cubic CuAlCr₄Te₈ (space group F4̄3m, no. 216) by r2SCAN+rVV10 => electron density of states mass 1.5 m_e, effective density of conduction states at 300 K 4.7e+19 per cm³, distance to the next conduction band of its spin 0.07 eV, hole mass 0.71 m_e, hole density of states mass 1.2 m_e, effective density of valence states at 300 K 3.5e+19 per cm³
orthorhombic SbPS₄ (space group C222₁, no. 20) by r2SCAN+rVV10 => electron density of states mass 1.0 m_e, effective density of conduction states at 300 K 2.6e+19 per cm³, distance to the next conduction band 0.00 eV, hole mass 1.2 m_e, hole density of states mass 1.8 m_e, effective density of valence states at 300 K 6.2e+19 per cm³
rhombohedral K₃VO₃Se (space group R3c, no. 161) by r²SCAN => electron density of states mass 13 m_e, effective density of conduction states at 300 K 1.1e+21 per cm³, distance to the next conduction band 0.00 eV, hole mass 21 m_e, hole density of states mass 25 m_e, effective density of valence states at 300 K 3.2e+21 per cm³
triclinic ZnCrSiO₅ (space group P1̄, no. 2) by r2SCAN+U => electron density of states mass 1.8 m_e, effective density of conduction states at 300 K 6.2e+19 per cm³, distance to the next conduction band of its spin 1.22 eV, distance to the conduction bottom of the other spin 1.92 eV, hole mass 2.3 m_e, hole density of states mass 2.9 m_e
orthorhombic C₄H₁₆Cl₆N₂Ti (space group Pnnm, no. 58) by r2SCAN+rVV10 => electron density of states mass 15 m_e, effective density of conduction states at 300 K 1.5e+21 per cm³, distance to the next conduction band 0.00 eV, hole mass 3.5 m_e, hole density of states mass 6.4 m_e, effective density of valence states at 300 K 4.1e+20 per cm³
I-AuBr (space group I41/amd) by r2SCAN+rVV10 => electron density of states mass 0.20 m_e, effective density of conduction states at 300 K 2.2e+18 per cm³, distance to the next conduction band 0.17 eV, hole mass 0.69 m_e, hole density of states mass 1.2 m_e, effective density of valence states at 300 K 3.4e+19 per cm³
monoclinic CuBr₂ (space group C2/m, no. 12) by r2SCAN+rVV10 => electron density of states mass 8.1 m_e, effective density of conduction states at 300 K 5.8e+20 per cm³, distance to the next conduction band of its spin 0.11 eV, hole mass 1.8 m_e, hole density of states mass 4.3 m_e, effective density of valence states at 300 K 2.3e+20 per cm³
orthorhombic AgInHfTe₃ (space group Cmcm, no. 63) by r2SCAN+rVV10 => electron density of states mass 0.85 m_e, effective density of conduction states at 300 K 2e+19 per cm³, distance to the next conduction band 0.04 eV, hole mass 0.34 m_e, hole density of states mass 0.37 m_e, effective density of valence states at 300 K 5.6e+18 per cm³